Simulation summary

* Ti(0001)/1L PtSe2 junction: r2SCAN+rVV10 with HSE06 band edges (remark: the sheet didn't stay whole; this method failed a lab check: a barrier's change between two contacts, against spectra) ΦBn 1.733 eV, ΦBp 0.008 eV
* amorphous Al0.6Zr0.4O1.03N0.44 on GaN: r2SCAN with hybrid band edges (remark: a learned potential made the glass; this method failed a lab check: barrier for electrons) conduction band step from GaN to Al0.6Zr0.4O1.03N0.44 1.373 eV
* cubic TaN(100)/AlSb(100) contact: r2SCAN+rVV10 with HSE06 band edges (remark: this method failed a lab check: a barrier's change between two metals on one substrate) ΦBn 1.16 eV, ΦBp 0.39 eV
* InAlP2(110) with a WP2 overlayer: r2SCAN with HSE06 band edges (remark: this method failed its lab check) ΦBn 1.20 eV, ΦBp 1.03 eV
* β-W(111)/Ge2Sb2Te5(0001) contact: r2SCAN+rVV10 with HSE06 band edges (remark: this method failed a lab check: a barrier's change between two metals on one substrate) ΦBn 0.46 eV, ΦBp -0.13 eV
* Si(110) with a MoSi2 overlayer, with As segregated at the interface: r2SCAN with HSE06 band edges (remark: this method failed its lab check) ΦBn 0.32 eV, ΦBp 0.80 eV
* Co2MnSi(110)/AlInP2(100) [zincblende (110)] contact: r2SCAN+rVV10 with HSE06 band edges (remark: this method failed a lab check: a barrier's change between two metals on one substrate) ΦBn 0.66 eV, ΦBp 1.52 eV
* GaN(10-10) with a Ru2B3 overlayer: r2SCAN with HSE06 band edges (remark: this method failed its lab check) ΦBn 0.99 eV, ΦBp 2.16 eV